Simulation summary

According to r²SCAN, a Zn atom (bonded to 4 O; 3.06 Å from the defect) at an O vacancy holding one H (charge -1; as H on metal; the missing O was bonded to 1 Ga and 3 Zn; nearest metals Zn at 2.0 Å, Ga at 2.0 Å, In at 2.1 Å, Zn at 2.8 Å and Ga at 2.9 Å) in amorphous InGaZnO4 (cooled at 3 K/ps) (remark: not checked against measurements; a learned potential made the glass; metals trap two of the electrons, and in HSE06 such forms are almost never as stable as charge +1; without the cell's charged background, about 0.2 eV higher per unit of positive charge; with the core hole its sign may differ) has an initial-state Zn 1s binding-energy shift (relative to its element's mean in the defect-free film) of 0.19 eV and an initial-state Zn 1s binding-energy shift (relative to the same atom without the defect) of 0.11 eV.